crystal, symmetry, case, theory, theoretical smallest direct gap [eV]
Zn2HfSnO6, R3, at 4 GPa, GLLB-SC, 5.122